DFT results

Within optB88-vdW, As substituting for Sb (4-fold site) in BaPd2Sb2 (space group P4/nmm) (1 in 12) (remark: doubtful: it includes the strain energy of another functional's geometry) is found to have a substitution energy of -0.1 eV. the Nb-Pt-Cu-Ni compound NbPtCu3Ni (space group R3m, No. 160) was studied in SevenNet-0 (machine-learned potential), where its volume equals 13 Å³/atom. A neutral vacant potassium site (VK) in K2AgCoH6 (potassium silver cobalt hydride) (space group P-3m1, No. 164) (30-atom supercell) was studied in HSE12, where its calculated widest gap near the Fermi level equals 3.480 eV, its calculated gap between filled and empty levels equals 0.000 eV, its net spin moment of the cell equals 1 μB and its largest spin moment on one atom equals 0.101 μB. Within rVV10, rhenium substituting for tin in 4H-tin disulfide (space group #186) (1 in 8) is found to have a substitution energy of 0.5 eV. Within DFT-PBEsol, the Ni-Ag-Cu compound Ni2AgCu3 (space group P4/mmm, No. 123) is found to have a density of states within about 0.4 eV of the Fermi level of 1.116 states/eV per atom. Within hybrid DFT (HSE06), Ca2AgGaN (calcium silver gallium nitride) (space group P2_1/m, No. 11) (remark: doubtful: it includes the strain energy of another functional's geometry) is found to have a formation energy of -0.5 eV/atom. The (001) facet of SrSeO4 (strontium selenate) (space group I4_1/a, No. 88) (slab thickness = 9.1 Å) was studied in HSE03, where its ionization potential equals 8.3 eV. Within DFT (r2SCAN), the (10-10) facet of Rh-Pd compound Rh2Pd7 (space group P-31m, No. 162) (slab thickness = 16.3 Å) is found to have a surface energy of 2.0 J/m2. Within DFT (r2SCAN), the (001) facet of LaZrAs (lanthanum zirconium arsenide) (space group P4/nmm, No. 129) (slab thickness = 8.2 Å) is found to have a surface energy of 0.7 J/m2. Within hybrid DFT (HSE06), W substituting for Nb in NbAu2 (space group I4/mmm) (1 in 9) is found to have a density of states within about 0.4 eV of the Fermi level of 0.529 states/eV per atom. Within HISS, RbKSe5 (rubidium potassium selenide) (space group Cm, No. 8) is found to have a calculated band gap of 2.0 eV. Within MS0, a neutral gold-on-zirconium antisite (AuZr) in Zn3AuNiPtZr3 (space group P3, No. 143) (27-atom supercell) is found to have a density of states within about 0.4 eV of the Fermi level of 0.564 states/eV per atom. Cs substituting for Ba in BaPo (space group Fm-3m) (1 in 16) was studied in PET-MAD-S 1.6 (machine-learned potential), where its substitution energy equals 2.2 eV. Within r²SCAN+rVV10, Cu4PbGeS4Se2 (space group Cm) is found to have a calculated band gap of 0.0 eV. The (100) facet of Ba-Al-Sn compound BaAl2Sn2 (space group P4/nmm, No. 129) (slab thickness = 7.6 Å) was studied in r²SCAN+SOC (remark: doubtful), where its density of states within about 0.2 eV of the Fermi level equals 0.339 states/eV per atom. Within AM05, a substitutional cadmium atom (CdSi) in diamond cubic silicon (site fraction 1/54) (remark: doubtful: the moment doesn't fit the electron count, so bands are partly filled on this k-mesh) is found to have a net spin moment of the cell of 0.749 μB and a largest spin moment on one atom of 0.058 μB. Within r²SCAN+rVV10, a manganese atom occupying a scandium lattice site (MnSc) in La-Sc-Al compound LaScAl2 (space group Fm-3m, No. 225) (site fraction 1/8) is found to have a density of states within about 0.4 eV of the Fermi level of 0.453 states/eV per atom, a spin polarisation near the Fermi level of 3.12 %, a net spin moment of the cell of 4.596 μB and a largest spin moment on one atom of 4.410 μB. Within DFT (r2SCAN), GaAl2Se3 (gallium aluminum selenide) (space group C2/m, No. 12) (remark: doubtful: it includes the strain energy of another functional's geometry) is found to have a formation energy of -0.8 eV/atom. Within DFT-PBEsol, L10 IrV(101) surface (space group P4/mmm, No. 123) (slab thickness = 17.4 Å) is found to have a surface energy of 2.4 J/m2. Within rVV10, a two-dimensional structure of Nb2MoSe6 (niobium molybdenum selenide) (space group C2/m, No. 12) (1 layer thick) is found to have a cleavage energy of 0.5 J/m2. Within DFT (r2SCAN), the Pd-Au-Ag-Hg compound Pd2Au5AgHg (space group Cm, No. 8) is found to have a mean distance from Ag to its 12 nearest neighbours of 2.903 Å and a mean distance from Hg to its 12 nearest neighbours of 2.926 Å. Within DFT (r2SCAN), a neutral zirconium-on-gold antisite (ZrAu) in Zr-Au-Ga compound ZrAuGa2 (space group P4/mmm, No. 123) (32-atom supercell) is found to have a density of states within about 0.4 eV of the Fermi level of 0.354 states/eV per atom. Within hybrid DFT (HSE06), the (11-20) facet of BaPdO3 (barium palladium oxide) (space group P6_3mc, No. 186) (slab thickness = 5.7 Å) is found to have a mean distance to the nearest neighbour of 2.110 Å, a distance between the film's outermost nuclei of 4.901 Å and a shortest distance between two atoms of 1.956 Å. A calcium atom occupying a chromium lattice site (CaCr) in C11b AlCr2 (space group I4/mmm, No. 139) (site fraction 1/18) was studied in hybrid DFT (HSE06), where its density of states within about 0.4 eV of the Fermi level equals 0.434 states/eV per atom. Within DFT (r2SCAN), the (100) facet of WTiO4 (tungsten titanium oxide) (space group P2_12_12, No. 18) (slab thickness = 11.6 Å) is found to have a work function of 5.3 eV. Al substituting for Si in Cu2FeSiSe4 (space group Fmm2) (1 in 4) was studied in DFT-PBEsol, where its substitution energy equals -1.0 eV. Within PBEsol0, a neutral vacant selenium site (VSe) (next to 3 Cd and 1 Hg) in ordered Cd0.75Hg0.25Se0.5Te0.5 (space group Pm, No. 6) (32-atom supercell) is found to have a calculated widest gap near the Fermi level of 1.794 eV and a calculated gap between filled and empty levels of 1.794 eV. Within r²SCAN+D3(BJ), Sn3VS3Se5 (space group Pm, No. 6) (remark: doubtful: it includes the strain energy of another functional's geometry) is found to have a formation energy of -0.5 eV/atom. Sn6S2SeTe3(010) surface (space group C2/m, No. 12) (slab thickness = 19.3 Å) was studied in BEEF-vdW, where its work function equals 4.3 eV. Within hybrid DFT (HSE06), the (100) facet of Mg-La-Ag compound Mg5La6Ag (space group Cmmm, No. 65) (slab thickness = 8.2 Å) is found to have a work function of 3.2 eV. The (110) facet of V-Mn compound V3Mn (space group Fm-3m, No. 225) (slab thickness = 6.1 Å) was studied in MVS, where its work function equals 5.0 eV. Within WC, CsRb3Sc4S8 (space group R3m) (remark: doubtful: it includes the strain energy of another functional's geometry) is found to have an energy of mixing from CsScS2 and RbScS2 in the R3m structure of 3.358 meV/atom.